DFT results

r2SCAN predicts that cubic AlN (space group F-43m) (+1.5% biaxial strain in the (001) plane) has a lowest optical phonon at the zone centre (negative if imaginary) of 645.9 cm⁻¹, a mean lattice thermal conductivity at 300 K of 288.6 W/(m K), a lattice thermal conductivity across the c axis at 300 K of 290.5 W/(m K), a lattice thermal conductivity along the c axis at 300 K of 284.9 W/(m K) and a mean lattice thermal conductivity at 300 K with a single isotope of each element of 289.1 W/(m K). Experimentally, unstrained AlN (P63mc) has a thermal conductivity of 170 W/(m K) (packaging ceramic). Experimentally, unstrained AlN (phase not stated) has a thermal conductivity of 180 W/(m K) (ceramic, sintered with 8% Y2O3, yttrium aluminate second phase) and a thermal conductivity of 185 W/(m K) (ceramic, sintered with 5% YF3, yttrium aluminate second phase). PET-OMat-S (machine-learned potential) predicts that Y2Fe2CSi2 (space group C2/m) (at 1.5 GPa) has a lowest optical phonon at the zone centre (negative if imaginary) of 154.7 cm⁻¹. r2SCAN predicts that trigonal As2In6P3Sb (space group P3m1) has a lowest optical phonon at the zone centre (negative if imaginary) of 27.25 cm⁻¹, a mean lattice thermal conductivity at 300 K of 14.91 W/(m K), a lattice thermal conductivity across the c axis at 300 K of 16.75 W/(m K) and a mean lattice thermal conductivity at 300 K with a single isotope of each element of 14.95 W/(m K). GFN1-xTB (tight binding) gives 3R-S2W (space group R3m) (-2.4% uniaxial strain along [1-100], other dimensions held) (remark: doubtful: it relaxed to a cell whose proportions differ from the given one's by over 8%) a lowest optical phonon at the zone centre (negative if imaginary) of 310.7 cm⁻¹.